| Crystal | Space group | System | Method | Remark | Change in harmonic vibrational frequency on ¹⁵N labelling of the ¹⁴N atom of the defect [cm^-1] |
|---|---|---|---|---|---|
| 4H-SiC | P63mc | N on C's site next to S on C's site, 4H polytype, charge +1, Cs symmetry, local vibrational mode: the highest of 2, in a phonon gap | DFT (r2SCAN) | its lab check passed, but had no case like this | -13.3 |